Calculated properties

filled skutterudite LaFe$_4$P$_{12}$, arsenic dopant on a phosphorus site, on 1 of 24 sublattice sites; DFT-LDA (remark: doubtful: it includes the strain energy of another functional's geometry); ΔE$_{sub}$: 0.60 eV
Na$_2$CaOF$_2$ (No. 123), silver dopant on a sodium site, on 1 of 8 sublattice sites; DFT (PBE); ΔE$_{sub}$: 2.10 eV
W$_3$MoO$_{12}$ (No. 75), niobium dopant on a tungsten site (site 1 of 3), on 1 of 6 sublattice sites; PET-OMAD-S (machine-learned potential); ΔE$_{sub}$: -0.11 eV
GeSiO$_4$ (No. 82), aluminum dopant on a silicon site, on 1 of 5 sublattice sites; rSCAN (remark: doubtful: it includes the strain energy of another functional's geometry); ΔE$_{sub}$: 2.81 eV